crystal; symmetry; system; method; result
SrScAg2Ga2; No. 164; +2.25% strain along the [0001] axis, no transverse cell relaxation; SevenNet-0 (machine-learned potential); "energy relative to the unstrained cell 1.948 meV/atom; uniaxial stress, positive in tension 1.174 GPa"
Mo8Cr; No. 139; +2% (001) biaxial strain; r2SCAN+rVV10; volume 16 Å³/atom
Cu2HgGeSe3Te; No. 8; under uniaxial strain of +3.6% in the [010] direction; r²SCAN; "lattice constant a 8.369 Å; lattice constant b 8.627 Å; lattice constant c 6.869 Å; density 6.394 g/cm³; mean distance to the nearest neighbour 2.477 Å; shortest distance from Cu to its first shell of neighbours 2.421 Å"
Ga2STe2; No. 44; -; TASK; electron effective mass 0.34 m_e